First-principles data

Formula & System & Theory & Remark & Core-level O 1s binding energy (from the vacuum level of the adsorbate-free surface, calibrated to one measured line) [eV] & Core-level O 1s binding-energy shift (relative to the substrate's own line) [eV] \\
\hline
α-quartz SiO$_{2}$(0001) with a geminal silanol surface concentration of 9.7 × 10¹⁴ cm⁻² & surface O atom (bonded to Si, and to Zr of the adsorbate; accepting an H bond from O; 0.3 Å above the adsorbate-free surface's top heavy atom) beside reacted Zr(NEtMe)4 (turned into C12H33N4Zr (with H from the slab, on O)), coverage 0.70 × 10¹⁴ cm⁻² & PBEsol ΔSCF on r2SCAN+rVV10 geometries & its lab check passed, but had no case like this; other products may be lower & 536.13 & -1.85 \\